Computed values

Task: estimate the RPBE//r2SCAN+rVV10 result for the removal of one surface atom as SiBr4(g) on H-passivated 4H-SiC(0001), one H per surface Si, after H→Br exchange of 6.1 atoms per nm² (in-plane supercell area: 0.98 nm2) (remark: not checked against measurements; an upper bound; on the hexagonally stacked one of this polytype's two terraces).
Answer: removal energy (at the easiest site found, with any ligands taken from the surface) 6.03 eV